DFT results

Calculations on Ba5Sb2O9(O2) (No. 15) with r2SCAN yield a mean Bader charge (Ba) of 1.60 e, a mean Bader charge (Sb) of 2.95 e and a mean Bader charge (O) of -1.26 e. With r2SCAN, we obtain for PdCu6Sn (No. 187) a states at the Fermi level of 0.26 per eV per atom.